DFT results

the reaction Ta(NH)Br3* → TaBr3* + NH* on N-terminated ε-TaN(10-11) was studied in r2SCAN+rVV10//rev-vdW-DF2 (remark: this method puts whole depositions too far uphill), where its reaction energy (each species adsorbed separately) equals -0.24 eV.

The reaction SiH2(NEt2)2 → SiH(NEt2)2* + H* (SiH2(NEt2)2 = bis(diethylamino)silane) at a full inhibitor layer of (dimethylamino)trimethylsilane (bound by SiMe3(NMe2) → SiC5H14N* + ½ H2; 2.0 per nm²) on bare W(110) (1.48 nm² cell) was studied in rev-vdW-DF2//r2SCAN+rVV10 (remark: not checked against measurements; the inhibitors move aside, over an unknown barrier), where its reaction energy (from the separated reactants to the adsorbed products) equals -1.23 eV.

Within HSE06, C on O's site next to interstitial Cu in alpha-quartz SiO2 in P3221 (charge +1, spin 1, about C1 symmetry, nucleus: Si with 3 O at 1.60 to 1.68 Å and 1 C at 1.79 Å, 1.79 Å from the atom with the most spin) (remark: the ground state is unsure; the isotropic part lacks core polarization) is found to have an isotropic ²⁹Si hyperfine coupling a of 24.6 MHz and an axial ²⁹Si hyperfine coupling b (A∥ = a + 2b) of -1.12 MHz.

Within rev-vdW-DF2 on r2SCAN+rVV10 geometries, the reaction Si-O + HF → Si-F + H-O of one molecule with one Si-O bond in low-k organosilicate glass (SiCOH) with a 1:1 CH3:Si ratio (Si22C22O33H66 supercell) (3 typical bonds, averaged) (remark: the same calculation in r2SCAN+rVV10 missed its lab check on reaction energies; the glass is a bond-switching model) is found to have a reaction energy (from the free gas and the empty glass, negative if favourable) of -0.31 eV.

polar orthorhombic (Pca21) Hf0.5Zr0.5O2 with Ga on 6.25% of the cation sites and compensating vacancies on 1.56% of the O sites (stress-free, one quasi-random Hf15Zr15Ga2O63 cell, single domain, axis 1 the long one and 3 along the polarization as counted from fluorite) was studied in HSE06 (remark: not checked against measurements), where its elastic constant C11 equals 309 GPa, its elastic constant C22 equals 395 GPa, its elastic constant C33 equals 402 GPa, its elastic constant C23 equals 131 GPa, its elastic constant C13 equals 90 GPa and its elastic constant C12 equals 119 GPa.

a free-standing ZrO2 slab (parent phase: tetragonal P42/nmc, orientation: (112), cation layers: 8) (indices referred to a 3.6 × 3.6 × 5.2 Å cell, in-plane lattice parameters optimized, as-cut areas used, clean surfaces) was studied in one-shot HSE06 on r2SCAN+rVV10 orbitals and geometries (remark: not checked against measurements), where its energy of the crystal that it was cut from relative to the bulk monoclinic (P21/c) phase equals 96.6 meV per cation.

Within PBE0-D3(BJ), gaseous YCl3 is found to have a Y-Cl distance (centre to ligand) of 2.431 Å, an intrinsic atomic orbital charge on the central Y of 1.31 e and a Bader charge on the central Y of 2.16 e.

Within r2SCAN, Si-site Rh in 4H-CSi (lowest-energy structure taken separately for each charge) (remark: not checked against measurements) is found to have a relaxation volume (charge -1, Fermi level at the valence band top) of 6.4 Å³, a relaxation volume (charge -1, Fermi level at the conduction band bottom) of 6.0 Å³, a slope of the formation energy with tensile biaxial strain in the (001) plane (charge -1, Fermi level at the valence band top) of -98 meV/%, a slope of the formation energy with tensile strain under uniaxial stress along [100] (charge -1, Fermi level at the valence band top, minimum over orientations) of -81 meV/% and a slope of the formation energy with tensile strain under uniaxial stress along [100] (charge -1, Fermi level at the valence band top, maximum over orientations) of -19 meV/%.